Simulation summary

Crystal	Functional	Density [g/cm³]	Mean distance to the nearest neighbour [Å]	Lattice constant a [Å]	Lattice constant c [Å]	Mean distance from the Al site to its 4 nearest neighbours [Å]	experiment
2H-AlN	DFT-LDA	3.320	1.879	3.092	4.953	1.882	density 3.26 g/cm³ (hexagonal, theoretical), a = 3.112 Å (wurtzite)